SevenNet-l3i5+D3(BJ) (machine-learned potential) predicts that YLuCl2Br4 in C2, monoclinic has a heat of formation of -2.21 eV/atom.
LAK gives Ba2TiSnO6 in Pmm2, orthorhombic (remark: doubtful: it includes the strain energy of another functional's geometry) a heat of formation of -2.99 eV/atom.
DFT (r2SCAN) gives Al6N3As2Bi in Cm a heat of formation of -0.62 eV/atom.
DFT (r2SCAN) predicts that Zr5C4O in Immm has a heat of formation of -1.48 eV/atom.